Computed values

crystal	symmetry	case	method	remark	result
PtIr₂Mg₃YLa₂	Amm2	-	DFT (r2SCAN)	-	field gradient Vzz (Ir) 17.1 ×10²¹ V/m²; field gradient's asymmetry (Ir) 0.65; quadrupole coupling size (Ir) 337 MHz; highest NQR line (Ir) 180 MHz; field gradient Vzz (Pt) 7.32 ×10²¹ V/m²; field gradient's asymmetry (Pt) 0.43
Ta₄MnSe₈	F4̄3m	-	r²SCAN + spin-orbit coupling	-	orbital moments (spins along c, Mn) 0.012 μB; orbital moments (spins along a, Mn) 0.013 μB
CdAg₂SiSe₂S₂	C2	-	DFT (r2SCAN)	-	rms displacement at 298 K (S, a) 0.125 Å; rms displacement at 298 K (S, b) 0.130 Å; rms displacement at 298 K (S, c) 0.131 Å
OsPdBa₂O₆	C2/m	Mössbauer signal from 189Os nuclei	DFT (r2SCAN)	-	quadrupole coupling (Os) -23.75 mm/s; field gradient Vzz (Os) -33.3 ×10²¹ V/m²; field gradient's asymmetry (Os) 0.02
ZrAm₆O₁₂	R3̄	-	hybrid DFT (HSE06)	-	calculated band gap 0.22 eV
Fe₃YSi₂	P6/mmm	-	r²SCAN + spin-orbit coupling	-	orbital moments (spins along c, Fe) 0.053 μB; orbital moments (spins along a, Fe) 0.049 μB
InMgF₆	Fm3̄m	-	hybrid DFT (HSE06)	-	calculated band gap 0.22 eV
tetragonal SrTiO3	I4/mcm	Ni on Ti's site	r²SCAN with HSE06 band edges	further charges may be stable; By its imaginary polar vibration the perfect crystal would distort at 0 K, and these numbers are for the undistorted form	classical barrier to nonradiative capture (electron capture at charge 0) 0.21 eV